Simulation summary

ωB97M(2)//PBE0-D3(BJ) gives the gas-phase reaction Rh(Me-amd)(C2H4)2 + NH3 → Rh(NH2)(C2H4)2 + HMe-amd (Me-amd: N,N'-dimethylacetamidinato) (remark: not checked against measurements) an enthalpy change of the reaction at 298 K of 142.9 kJ mol⁻¹.
r²SCAN-D4//PBE0-D3(BJ) predicts that the gas-phase reaction W((CH3)3CN)2(N(CH3)2)2 → W((CH3)3CN)2(CH3NCH2) + HN(CH3)2 (remark: not checked against measurements; a species has a lower, rearranged form) has a molar reaction enthalpy at 298 K of 270.9 kJ mol⁻¹.
r²SCAN-D4//ωB97X-D3(BJ) predicts that the vapor-phase conversion of MoI$_{4}$ and SiH$_{2}$Cl$_{2}$ into MoClI$_{3}$ and SiH$_{2}$ClI by exchange of ligands (remark: not checked against measurements) has a ΔH of reaction at 298 K of 23.4 kJ mol⁻¹.
ωB97M-V//ωB97X-D3(BJ) gives the homogeneous gas reaction MoO$_{2}$Br$_{2}$ + BCl$_{3}$ → MoO(BCl$_{2}$O)Br$_{2}$Cl (addition route) (remark: not checked against measurements) a ΔH of reaction at 298 K of -36.2 kJ mol⁻¹, a reaction free energy ΔG at 100 °C and 1 bar of 25.0 kJ mol⁻¹, a reaction free energy ΔG at 200 °C and 1 bar of 42.5 kJ mol⁻¹, a reaction free energy ΔG at 300 °C and 1 bar of 59.9 kJ mol⁻¹ and a reaction free energy ΔG at 400 °C and 1 bar of 77.3 kJ mol⁻¹.
PBE0-D3(BJ) gives the gas-phase reaction TiCp2Cl2 + NH3 → TiCp2Cl(NH2) + HCl (remark: not checked against measurements) an enthalpy change of the reaction at 298 K of 85.2 kJ mol⁻¹ and a ΔrS(298 K, 1 bar) of -2 J/(mol K).
r²SCAN-D4//ωB97X-D3(BJ) predicts that the gas-phase insertion SiH2Cl2 + SiH2 → SiH2ClSiH2Cl has a ΔH of reaction at 298 K of -239.3 kJ mol⁻¹.
ωB97M-V//ωB97X-D3(BJ) gives the gas-phase reaction CH3CH2OH + Si(OH)3(Si(OH)3) → SiH(OH)3 + Si(OH)3(OCH2CH3) (second reactant: a molecular model of an oxygen vacancy, which is an Si-Si bond; surface modeled: silica) (remark: not checked against measurements) a ΔH of reaction at 298 K of -144.2 kJ mol⁻¹, a reaction free energy ΔG at 100 °C and 1 bar of -148.4 kJ mol⁻¹, a reaction free energy ΔG at 200 °C and 1 bar of -149.5 kJ mol⁻¹, a reaction free energy ΔG at 300 °C and 1 bar of -150.7 kJ mol⁻¹ and a reaction free energy ΔG at 400 °C and 1 bar of -151.8 kJ mol⁻¹.
ωB97M-V//ωB97X-D3(BJ) gives the gas-phase protolysis Al(CH3)2Cl + CH3OH → Al(CH3O)(CH3)Cl + CH4 a ΔH of reaction at 298 K of -139.3 kJ mol⁻¹, a reaction free energy ΔG at 100 °C and 1 bar of -129.0 kJ mol⁻¹, a reaction free energy ΔG at 200 °C and 1 bar of -126.0 kJ mol⁻¹, a reaction free energy ΔG at 300 °C and 1 bar of -122.8 kJ mol⁻¹ and a reaction free energy ΔG at 400 °C and 1 bar of -119.6 kJ mol⁻¹.
CCSD(T)//ωB97X-D3(BJ) predicts that the vapor-phase conversion of MoO$_{2}$Br$_{2}$ and AlH(CH$_{3}$)$_{2}$ into MoH(O)$_{2}$Br and Al(CH$_{3}$)$_{2}$Br by exchange of ligands (remark: not checked against measurements) has a ΔH of reaction at 298 K of -35.4 kJ mol⁻¹.
r²SCAN-D4//PBE0-D3(BJ) gives the gas-phase reaction GaMe2(OiPr) → GaHMe2 + Me2CO (remark: not checked against measurements) an enthalpy change of the reaction at 298 K of 119.8 kJ mol⁻¹.
ωB97M(2)//PBE0-D3(BJ) gives the gas-phase reaction AsH2(NiPr2) → AsH3 + iPrN=CMe2 (remark: not checked against measurements) an enthalpy change of the reaction at 298 K of 30.2 kJ mol⁻¹.
RPBE//PBE0-D3(BJ) gives the gas-phase reaction cyclo[C(CCH2)CHCHCHCH] → cyclo[C(CCH)CHCHCHCH] + H a molar reaction enthalpy at 298 K of 330.0 kJ mol⁻¹.
ωB97M-V//ωB97X-D3(BJ) gives the gas-phase reaction TiCl$_{4}$ + N$_{2}$H$_{4}$ → Ti(NH$_{2}$NH)Cl$_{3}$ + HCl (remark: this method missed its lab check on transition metals' reaction enthalpies) a ΔH of reaction at 298 K of -4.0 kJ mol⁻¹, a reaction free energy ΔG at 100 °C and 1 bar of -2.6 kJ mol⁻¹, a reaction free energy ΔG at 200 °C and 1 bar of -2.4 kJ mol⁻¹, a reaction free energy ΔG at 300 °C and 1 bar of -2.5 kJ mol⁻¹ and a reaction free energy ΔG at 400 °C and 1 bar of -2.8 kJ mol⁻¹.
optB88-vdW//PBE0-D3(BJ) gives the gas-phase reaction MoH2Cp2 → MoH2Cp + Cp (remark: not checked against measurements; a ground state's spin is unsure) a molar reaction enthalpy at 298 K of 495.9 kJ mol⁻¹.
PBE0-D3(BJ) predicts that the gas-phase reaction MoCpMe(CO)3 + NH3 → MoCp(NH2)(CO)3 + CH4 (remark: not checked against measurements) has an enthalpy change of the reaction at 298 K of -3.3 kJ mol⁻¹ and a ΔrS(298 K, 1 bar) of -7 J/(mol K).
optB88-vdW//PBE0-D3(BJ) predicts that the gas-phase reaction Al(CH3O)(CH3)2 → AlH(CH3)2 + HCHO (remark: the same calculation in ωB97M-V missed its lab check) has a molar reaction enthalpy at 298 K of 216.9 kJ mol⁻¹.
r²SCAN-D4//ωB97X-D3(BJ) gives the gas-phase protolysis Co(acac)2 + N2H4 → Co(NH2NH)(acac) + Hacac (Hacac: acetylacetone (enol), acac: acetylacetonate) (remark: the same calculation in ωB97M-V missed its lab check on transition metals' reaction enthalpies; a ground state's spin is unsure) a ΔH of reaction at 298 K of 128.6 kJ mol⁻¹.
ωB97M-V//ωB97X-D3(BJ) predicts that the gas-phase reaction Ru(C2H5)Cp(CO) + C6H5OH → RuH(OC6H5)(C2H5)Cp(CO) (second reactant: a molecular model of a phenolic hydroxyl; surface modeled: an oxidised carbon mask, or a resist) (remark: not checked against measurements; a species has a lower, rearranged form) has a ΔH of reaction at 298 K of 40.2 kJ mol⁻¹, a reaction free energy ΔG at 100 °C and 1 bar of 110.5 kJ mol⁻¹, a reaction free energy ΔG at 200 °C and 1 bar of 130.2 kJ mol⁻¹, a reaction free energy ΔG at 300 °C and 1 bar of 149.9 kJ mol⁻¹ and a reaction free energy ΔG at 400 °C and 1 bar of 169.5 kJ mol⁻¹.
rev-vdW-DF2//PBE0-D3(BJ) gives the gas-phase reaction Al(dmap)(CH3)2 → Al(CH3)2 + dmap (dmap: 1-dimethylamino-2-propoxide) (remark: not checked against measurements) a molar reaction enthalpy at 298 K of 503.6 kJ mol⁻¹.
ωB97M-V//PBE0-D3(BJ) predicts that the gas-phase reaction AlCl → Al + Cl (remark: not checked against measurements) has a molar reaction enthalpy at 298 K of 516.8 kJ mol⁻¹.
RPBE//PBE0-D3(BJ) predicts that the gas-phase reaction ZnI2 → ZnI + I has a molar reaction enthalpy at 298 K of 270.3 kJ mol⁻¹.
ωB97M-V//PBE0-D3(BJ) gives the gas-phase reaction Ti(OtBu)4 + NH3 → Ti(NH2)(OtBu)3 + tBuOH (remark: not checked against measurements) an enthalpy change of the reaction at 298 K of 74.5 kJ mol⁻¹, a ΔG$_{r}$ at 298 K and 1 bar of 61 kJ mol⁻¹, a ΔG$_{r}$ at 500 K and 1 bar of 48 kJ mol⁻¹ and a ΔG$_{r}$ at 700 K and 1 bar of 35 kJ mol⁻¹.
r²SCAN-D4//ωB97X-D3(BJ) predicts that the gas-phase ligand exchange Pt(MeCp)(CH3)3 + AlH3 → PtH(CH3)3 + AlH2(MeCp) (remark: not checked against measurements; a species has a lower, rearranged form) has a ΔH of reaction at 298 K of 69.8 kJ mol⁻¹.
ωB97M(2)//PBE0-D3(BJ) predicts that the gas-phase reaction TiBr4 + H2 → TiHBr3 + HBr (remark: not checked against measurements) has an enthalpy change of the reaction at 298 K of 179.6 kJ mol⁻¹.